Simulation summary

With ωB97X-D3(BJ), we obtain for gas-phase silyl group transfer between InF3 and SiH2Cl2 producing In(SiHCl2)F2 and HF an In–F interatomic distance for the bond that reacts in the first reactant of 1.92 Å, a Mayer bond order in reactant 1 of the In–F bond involved in the reaction of 0.91, a q(In) (Hirshfeld, reactant 1) of 0.99 e, a d(H–Si) of the reacting bond in the second reactant of 1.47 Å and a Mayer bond order of the second reactant's reacting hydrogen–silicon bond of 0.94.
With ωB97X-D3(BJ), we obtain for the pre-reaction complex of the gas-phase ligand exchange InF3 + BBr3 → InBrF2 + BBr2F (total electron spin 0) an In-F internuclear distance for the bond broken in going from reactants to products of 1.94 Å, an indium-fluorine bond order from Mayer analysis for the bond that the reaction breaks of 0.84, a B-Br internuclear distance for the bond broken in going from reactants to products of 1.94 Å, a boron-bromine bond order from Mayer analysis for the bond that the reaction breaks of 1.18, an indium–bromine distance for the bond that the reaction forms of 2.77 Å and an In–Br Mayer BO (bond made in the reaction) of 0.30.